DFT results

InGa5Sb6 (P3m1) by PET-OMAD-S (machine-learned potential) → lowest optical phonon at the zone centre (negative if imaginary) 25.17 cm⁻¹
Ge2 Sc1 (No. 63), +3.6% [001] uniaxial strain, lateral dimensions fixed by DFT-PBEsol → lowest optical phonon at the zone centre (negative if imaginary) 79.89 cm⁻¹
Al1 Ga1 O3 (No. 160) by rev-vdW-DF2 → lowest optical phonon at the zone centre (negative if imaginary) 111.2 cm⁻¹, lattice thermal conductivity along the c axis at 300 K 4.483 W/(m K)
P1 Pd2 (No. 225) by SG4 → lowest optical phonon at the zone centre (negative if imaginary) 169.6 cm⁻¹
Ni1 Te1 Zn1 (No. 129) by DFT-HSE06 → lowest optical phonon at the zone centre (negative if imaginary) 32.01 cm⁻¹
Ga1 H6 Y1 (No. 166), biaxially strained by +2% in the (0001) plane by DFT-HSE06 → lowest optical phonon at the zone centre (negative if imaginary) -622.9 cm⁻¹
rosiaite-type CaSb2O6, biaxially strained by -4.5% in the (0001) plane by DFT-PBEsol → lowest optical phonon at the zone centre (negative if imaginary) 128.6 cm⁻¹, mean lattice thermal conductivity at 300 K 10.68 W/(m K), lattice thermal conductivity across the c axis at 300 K 12.62 W/(m K), lattice thermal conductivity along the c axis at 300 K 6.795 W/(m K), mean lattice thermal conductivity at 300 K with a single isotope of each element 10.77 W/(m K)
ordered SnSe0.75S1.25 (No. 8) by rVV10 → lowest optical phonon at the zone centre (negative if imaginary) 59.20 cm⁻¹
B1 Ni2 (No. 140), +1.2% uniaxial deformation along [001] by DFT-r2SCAN → lowest optical phonon at the zone centre (negative if imaginary) 148.9 cm⁻¹
CdPbF6 (R-3), -1.5% biaxial strain in the (0001) plane by DFT-PBEsol → lowest optical phonon at the zone centre (negative if imaginary) 91.41 cm⁻¹
Au2 La1 Pt1 (No. 139) by DFT-HSE06 → lowest optical phonon at the zone centre (negative if imaginary) 57.77 cm⁻¹
Al1 As3 In3 Sb1 (No. 25) by DFT-HSE06 → lowest optical phonon at the zone centre (negative if imaginary) 44.59 cm⁻¹